Computed values

* (2×1)-reconstructed Si(001) with all other surface sites left bare, band of the bend of GeH bonded to three Si (2 modes per cell) at the reacting site before the step Cl* + H* → HCl(g) (at neighbouring atoms of two dimers in one row (Si-Cl and Ge-H)), 2.4 nm² surface cell: r2SCAN+rVV10 (remark: not checked against measurements; this method's intensities are noisy on Si and Ge, and weak ones by twofold or more) infrared intensity (per cell, field normal to the surface) 0.1 km/mol
* (101)-oriented alpha-cristobalite SiO2 with 4.9 Q3 Si-OH surface sites per nm², band of the rock of NH2 bonded to Hf and N (mixed with the twist of NH2 bonded to Hf and N; one mode per cell) at the reacting site after the step O-HfCl3* + N2H4 → O-HfCl2(NHNH2)* + HCl (earlier: HfCl4 binds at O-H and loses Cl as HCl), 1.6 nm² surface cell: DFT (PBEsol) (remark: not checked against measurements; the product may have lower forms; rough, from few k-points) infrared intensity (per cell, summed over both in-plane directions) 75 km/mol